Calculations on free-standing GaS monolayer with an F adatom with HSE06 hybrid DFT yield a preferred charge state when the Fermi level lies at the middle of the band gap of 0.00 e, a most positive stable charge state of 1 e and a minimum stable charge state of -1 e.

Calculations on the reaction benzotriazole → C6H4N3* + H* (by N-H scission) on bare Cu(111) (0.88 nm² cell, gas at 10 Pa) with transition-state theory on optB88-vdW//r2SCAN+rVV10 (remark: r2SCAN+rVV10 missed its lab check on sticking probabilities; assumes that the H is carried off) yield a log10 of net reaction events per site per second at 150 °C, disregarding competing reactions of 1.5, a log10 of net reaction events per site per second at 250 °C, disregarding competing reactions of 1.2, a log10 of net reaction events per site per second at 350 °C, disregarding competing reactions of 1.0 and a log10 of net reaction events per site per second at 450 °C, disregarding competing reactions of 0.8.